According to BEEF-vdW on rev-vdW-DF2 geometries, an ordered monolayer of the amine C4H11N (R-NH2 → RNH2*, R = butyl) on adsorbate-free rutile-type SnO2(110) (2.33 molecules per square nanometre, with 1 in the computational cell) (remark: not checked against measurements; sensitive to the slab's thickness) has a per-molecule reaction energy ΔE_r (from the uncoated surface and gaseous reactant, ΔE_r < 0 favorable) of -1.74 eV.
According to RPBE, a germanium-vacancy complex in fcc Ni (in the energetically most favorable arrangement on its migration route) has a solute local moment of -0.1 μ_B and a total magnetization change on defect formation of -2.9 μ_B.
According to ωB97M-V//ωB97X-D3(BJ), the gas-phase dissociation NbCl5(thf)⁻ → NbCl5⁻ + THF (thf: tetrahydrofuran) (remark: not checked against measurements) has a 0 K dissociation energy of 0.67 eV.
At the PBE0-D3(BJ)//ωB97X-D3(BJ) level, the gas-phase ion-pair formation e⁻ + LaCl2(OEt) → LaCl(OEt)⁺ + Cl⁻ + e⁻ (remark: not checked against measurements) shows a thermodynamic threshold energy at 0 K of 6.97 eV.
At the r²SCAN ΔSCF on r²SCAN+rVV10 geometries level, a surface Hf atom (bonded to 6 O, and to Cl of the adsorbate; 1.6 Å below the adsorbate-free surface's top heavy atom; one of 2 alike) beside intact adsorbed NbCl5 on hydroxyl-covered monoclinic HfO2(-111) with OH densities of 2.3 nm⁻² (terminal) and 2.3 nm⁻² (bridging) (areal coverage of 0.76 per square nanometer) (remark: its lab check passed, but had no case like this; a bond of the surface opens; less sure for a transition metal in a compound) shows an E_B(Hf 4f7/2) − E_B(substrate Hf 4f7/2) of 0.19 eV, a Hf 4f7/2 initial-state shift vs. the substrate line of 0.21 eV and a Hf 4f7/2 XPS shift due to final-state effects, measured from the substrate's own peak of -0.02 eV.
According to RPBE//rev-vdW-DF2, the reaction Si2Cl6* → 2 SiCl3* on Si-terminated TaSi2(10-12) precovered with 2.6 N(CH3)2 per nm² (1.53 nm² cell) (remark: a lower path, on which other bonds change too, may exist; only an estimate, as no saddle converged) has an energy of the activated complex relative to the reactant in the gas phase of 2.27 eV and a ΔE_TS relative to the clean surface (gas-phase reference for both) of 0.61 eV.
At the PBEsol on HSE06 geometries level, a chromium dopant on a boron site in cubic BN (charge -2, spin 5/2, about Td symmetry, nucleus: N with 4 B at 1.55 to 1.59 Å, 3.0 Å from the atom with the most spin, mean of 12 alike) shows an isotropic hyperfine parameter A_iso of ¹⁴N of 1.84 MHz, a ¹⁴N anisotropic hyperfine constant b (A∥ = a + 2b) of 0.20 MHz, a ¹⁴N quadrupole coupling constant e²qQ/h of -0.17 MHz and a Voronoi spin population of the atom of 0.015 electrons.
At the DLPNO-CCSD(T)/CBS//B3LYP-D4 plus ωB97M-V/SMD solvation level, the aqueous cleavage of the Si-B bond of SiF3-BH3⁻ (a cluster model of boron-doped silicon) by HF (3 further explicit waters, etchant at 1 mol/L, associative path) (remark: this method missed its lab check) shows a ΔG(separated reactants → reactant complex) at 25 °C of 33.7 kJ mol⁻¹, a free-energy difference at 25 °C (first intermediate, an adduct, minus separated reactants) of 87.3 kJ mol⁻¹, a ΔG‡(TS2, H transfer) measured from the separated reactants at 25 °C of 123.6 kJ mol⁻¹, a ΔG(separated reactants → adduct Int2) at 25 °C of -14.5 kJ mol⁻¹, a relative Gibbs energy of TS3 (Si-B scission, 25 °C, separated reactants = 0) of 11.0 kJ mol⁻¹ and a G(product complex) − G(separated reactants) at 25 °C of -49.1 kJ mol⁻¹.
At the DD-PBE0 on HSE06 geometries level, the complex formed by the aluminum vacancy and a hydrogen interstitial defect in theta-Al2O3 (charge +1, spin 3/2, on the Al site with 4 O at a mean 1.77 Å, about Cs symmetry, nucleus: O with 3 Al at 1.80 to 1.94 Å, 3.0 Å from the atom with the most spin, mean of 2 alike) shows an isotropic part of the ¹⁷O hyperfine tensor of -16.1 MHz, a uniaxial hyperfine constant b of the oxygen-17 nucleus (A∥ = a + 2b) of -27.2 MHz, an oxygen-17 quadrupole coupling constant (QCC) of -7.04 MHz and a Voronoi spin population of the atom of 0.493 electrons.
At the ωB97M-V/SMD//B3LYP-D4 level, the aqueous cleavage of the Si-Si bond of SiHF-Si on an edge of a ten-atom cage cut from silicon and capped with H, as on a (100) face (a cluster model of silicon) by HF2⁻ with NH4⁺ (3 further explicit waters, etchant at 1 mol/L, its parts already together, associative path) (remark: this method missed its lab check) shows a ΔG‡ component at 25 °C from the electronic energy in vacuum of 29.9 kJ mol⁻¹, a continuum solvation term of the activation Gibbs energy ΔG‡ at 25 °C of -16.7 kJ mol⁻¹, a zero-point component ΔE_ZPE of the Gibbs activation energy at 25 °C of -3.9 kJ mol⁻¹, a thermal enthalpy component of the free energy barrier at 25 °C of 2.0 kJ mol⁻¹ and an entropic contribution (−TΔS‡) to the Gibbs free energy of activation at 25 °C of 47.8 kJ mol⁻¹.
At the DD-r²SCAN level, an iron dopant on a titanium site in anatase TiO2 (spin magnetic moments of 3 and 4 μB in charge states +1 and 0, respectively) (remark: the same atoms are lower as another defect; from an extrapolated curve; such barriers missed their lab check, and real ones can be far lower) shows a classical barrier for electron capture at charge state +1 (configuration-coordinate diagram) of 0.63 eV.
At the PBEsol ΔSCF on r²SCAN+rVV10 geometries level, a surface N atom (bonded to N and 4 Al; 0.9 Å below the adsorbate-free surface's top heavy atom) beside reacted F2 (split into 2 × F (on Al)) on bare AlN(10-10) surface (areal coverage of 1.08 per square nanometer) (remark: its lab check passed, but had no case like this; other products may be lower) shows a N 1s BE (vs. E_vac of the adsorbate-free surface, one-point calibration to experiment) of 402.30 eV and an E_B(N 1s) − E_B(substrate N 1s) of 0.95 eV.
According to PW6B95-D3(BJ)//ωB97X-D3(BJ), the gas-phase ligand exchange Co(tmeda)Cl2 + Al(C2H5)3 → Co(tmeda)(C2H5)Cl + Al(C2H5)2Cl (tmeda: tetramethylethylenediamine) (remark: not checked against measurements) has an enthalpy change of the reaction at 298 K of 26.8 kJ mol⁻¹.
At the optB88-vdW//rev-vdW-DF2 level, HCHO_ads on rhodium (100) (remark: the same calculation in rev-vdW-DF2 missed its lab check on binding energies) shows a G_ads (harmonic), 10 Pa, 200 °C of -0.17 eV, a G_ads (harmonic), 10 Pa, 300 °C of 0.09 eV and a G_ads (harmonic), 10 Pa, 400 °C of 0.35 eV.
At the TASK level, an O vacancy near the o-Hf0.5Zr0.5O2(100)/a-Al2O3 interface (at a depth of 1.3 Å in amorphous Al2O3 from interface 1, 3-fold coordinated by Al) (remark: one site in one model; shallow levels aren't counted; includes a wider rearrangement of the stack; a lower structure may be missing) shows a favored charge state at E_F = E_V of orthorhombic Hf0.5Zr0.5O2 of 2 e and a stable charge state (E_F at CBM of orthorhombic Hf0.5Zr0.5O2) of 0.00 e.
At the DFT-PBEsol level, halite-type ZnO with manganese replacing 16.7% of the host cations (zero pressure, one Zn40Mn8O48 SQS) (remark: the same calculation in r2SCAN+rVV10 missed its lab check; a structure has almost no gap, so the k-mesh may be too coarse) shows an energy relative to the wurtzite-type (B4) structure of 192.6 meV per formula unit.
At the DD-r²SCAN level, a titanium dopant on a gallium site in zinc-blende GaSb (F-43m) (global-minimum configuration found for each charge state) (remark: not checked against measurements) shows a charge-state transition level (0/1-) referenced to the VBM of 0.47 eV, a rate of change with pressure of E_T − E_V for the (0/-1) level of 5 meV/GPa and a pressure coefficient of E_C − ε(0/-1) of 140 meV/GPa.
At the HSE06 on r²SCAN geometries level, an O atom (bonded to 4 In and 1 Zn; to 3 In without the defect; 3.55 Å from the defect) at an O vacancy holding one H (charge -1; as H on metal; the missing O was bonded to 2 In and 1 Ga; nearest metals In at 1.6 Å, In at 2.1 Å, Ga at 2.4 Å, Zn at 3.6 Å and In at 3.9 Å) in In-Ga-Zn oxide (amorphous, 10:1:1 metal atomic ratio) (remark: such values missed their lab check; a learned potential made the glass; it may ionize in a larger cell; metals trap two of the electrons, and in HSE06 such forms are almost never as stable as charge +1) shows a C_Q(¹⁷O) of 4.20 MHz.
At the ωB97X-D3(BJ) level, gaseous TeH(hmds) (name: (bis(trimethylsilyl)amido)hydridotellurium) shows a ZPE of 6.466 eV.
According to r²SCAN+rVV10 with HSE06 band edges, a lead dopant on a gallium site in GaAlSb2 (P-4m2) (ordered alloy, at the chemical-potential limit that minimizes the defect formation energy, μ_Pb = -0.07 eV and μ_Ga = -0.41 eV referenced to the elements) (remark: not checked against measurements) has a formation energy (charge +1, Fermi level at VBM) of 0.24 eV, a formation energy (charge -1, Fermi level at VBM) of 2.27 eV and a formation energy for E_F in the middle of the band gap of 0.79 eV.
According to DFT-r2SCAN, an O atom (bonded to 2 In and 2 Zn; 3.41 Å from the defect) at an O vacancy holding one H (charge -1; as H on metal; the missing O was bonded to 1 In and 2 Zn; nearest metals Zn at 1.7 Å, Zn at 1.9 Å, In at 2.1 Å, Zn at 3.3 Å and Zn at 3.5 Å) in indium zinc oxide (amorphous, 1 In per 1 Zn) (remark: such values missed their lab check; a learned potential made the glass; it may ionize in a larger cell; metals trap two of the electrons, and in HSE06 such forms are almost never as stable as charge +1) has a C_Q(¹⁷O) of -1.00 MHz and an EFG asymmetry parameter η of 0.86.
At the DFT-r2SCAN level, PtAl2 (Fm-3m) (fluorite-type structure, in tension along [210], other stresses relaxed) (remark: this method missed its lab check; in r2SCAN an instability sets in before the peak) shows a theoretical tensile strength, taken at the first true-stress peak of 27.6 GPa and a ratio of theoretical strength to Young's modulus (σ_th/E) of 0.242.
At the DFT-PBEsol level, the band of the Al-C stretch of CH3 bonded to Al (one mode per cell) at the reacting site after the step AlHMe2 → AlMe2* + H* on bare molybdenum (110) substrate (1.1 nm² surface cell) (remark: not checked against measurements; the product may have lower forms) shows a surface-normal component of the infrared intensity per cell of 12 km/mol.
At the DFT-HSE06 level, interstitial-type O defect near the boundary of non-crystalline HfO2 on non-crystalline InGaZnO4 (4.5 Å deep in the amorphous InGaZnO4 measured from interface #2, number of bonds: 2 to O for charge +2 e, 1 to In and 2 to Zn for charge -2 e) (remark: one site in one model; the defect moves or rebonds away from this site; not converged with the cell's size; its depth differs with its charge; this method missed its lab check) shows a defect effective U parameter centered on charge state -1 of -0.12 eV.
According to DFT-HSE06, the complex formed by a hafnium dopant on a silicon site and silicon on the nitrogen site in β-Si3N4 (charge -2, spin 1/2, on the N site with 3 Si at a mean 1.74 Å, about C1 symmetry, nucleus: Si with 4 N at 1.70 to 1.75 Å, 5.11 Å from the atom with the most spin) has a Voronoi spin population of the atom of 0.010 electrons, a s-projected spin magnetization within the atom's PAW sphere of 0.001 electrons, a N_p↑ − N_p↓ in the atom's PAW sphere of 0.002 electrons and a d-projected spin magnetization within the atom's PAW sphere of 0.003 electrons.
According to DFT-r2SCAN, an O atom (bonded to 1 In and 2 Ga; 2.35 Å from the defect) at an O vacancy holding one H (charge -1; as H on metal; the missing O was bonded to 2 In, 1 Ga and 1 Zn; nearest metals In at 1.7 Å, Ga at 2.0 Å, In at 2.4 Å, Zn at 2.7 Å and Zn at 3.4 Å) in amorphous InGaZnO4 of low density (4.75 g/cm³) (remark: not checked against measurements; a learned potential made the glass; it may ionize in a larger cell; metals trap two of the electrons, and in HSE06 such forms are almost never as stable as charge +1; without the cell's charged background, about 0.2 eV higher per unit of positive charge; with the core hole its sign may differ) has an initial-state chemical shift of the O 1s binding energy from its mean in the defect-free film of 0.22 eV and an O 1s binding energy shift in the initial-state approximation, relative to the same atom without the defect of 0.10 eV.
According to r²SCAN with semicore states, an O atom (bonded to 3 In, 1 Ga and 1 Zn at 1.97 to 2.60 Å) in In-Ga-Zn oxide (amorphous, 4:1:1 metal atomic ratio) (quenched, defect-free, sample ID 5) (remark: such values missed their lab check; a learned potential made the glass) has a C_Q(¹⁷O) of 1.84 MHz.
At the DFT-HSE06 level, the complex formed by a copper dopant on a zinc site and a silicon dopant on a zinc site in B4 ZnO (global-minimum configuration found for each charge state) (remark: a doubtful electronic state; not checked against measurements) shows a defect level E(+2/+1) − E_v, hydrostatic strain with ΔV/V₀ = -1.5% of 1.837 eV, a defect level E(+2/+1) − E_v, hydrostatic strain with ΔV/V₀ = +1.5% of 1.860 eV, a thermodynamic transition level ε(+2/+1) relative to the valence band maximum under +2% biaxial strain in the (001) plane of 1.970 eV, a (+2/+1) charge transition level above the VBM at -1% strain under uniaxial stress along [100], most favorable defect orientation of 1.811 eV and a (+2/+1) charge transition level above the VBM at +1% strain under uniaxial stress along [100], most favorable defect orientation of 1.833 eV.
According to DFT-r2SCAN, a Ga atom (bonded to 4 O; 3.14 Å from the defect) at interstitial H (charge -1; as H on metal; nearest metals Ga at 1.6 Å, Zn at 2.2 Å, Zn at 2.6 Å, Ga at 3.1 Å and Ga at 3.2 Å) in In-Ga-Zn oxide (amorphous, 1:2:1 metal atomic ratio) (remark: not checked against measurements; a learned potential made the glass; usually not the lowest form at this charge; includes a lasting rearrangement of the glass; without the cell's charged background, about 0.2 eV higher per unit of positive charge; with the core hole its sign may differ) has an initial-state chemical shift of the Ga 1s binding energy from its mean in the defect-free film of -0.37 eV and a Ga 1s binding energy shift in the initial-state approximation, relative to the same atom without the defect of -0.56 eV.
At the DFT-PBEsol level, substitutional Cu on W sites at the WSi2(110)/TaN(0001) interface (tetragonal WSi2, Ta-terminated WC-type TaN) (Γ = 1/0.71 atoms/nm², 4:9 interface supercell, twisted by 0.2°, TaN lattice strained 3.1% and 2.3%) (remark: the same calculation in r2SCAN missed its lab check; an idealized interface, with no sites tried inside the TaN; the conductor would break within itself first) shows a Δ(2γ_int) per solute atom in the Rice-Wang model, solute on the TaN fracture surface (negative = embrittling) of 0.48 eV.
According to PBE0-D3(BJ) on r²SCAN+rVV10 geometries, the reaction B-O + H2 → B-H + H-O of one molecule with one B-O bond in B-doped silica glass with B/Si = 4/15 (simulated as Si30B8O72) (one representative 1.36 Å B–O bond in a 149° B–O–Si linkage, with 3 O ligands on the attacked B and 1 B and 1 Si on the leaving O) (remark: barely checked against measurements; the glass is a bond-switching model; probably about 0.2 eV too low, to judge by coupled cluster on molecules) has an energy of the activated complex relative to the free gas and the bare glass of 2.00 eV and a reaction barrier measured from the molecule's most stable state beside the bond of 2.11 eV.
According to HSE06 ΔSCF, an N atom (bonded to 3 Si at 1.66 to 1.85 Å; 1.7 Å from the defect's centre; 3.6 Å into the amorphous Si3N4 from the interface at the N face (000-1) of GaN) at a Si dangling bond (backed by three N) (charge +1; 4.9 Å into the amorphous Si3N4 from the interface at the N face (000-1) of GaN) in a stack of Si3N4 on polar GaN surfaces (remark: atoms' shifts narrowly missed their lab check; one small model of the interface; includes this model's interface dipole) has a ΔE_B(N 1s) with respect to the mean E_B inside the GaN without the defect of 1.22 eV.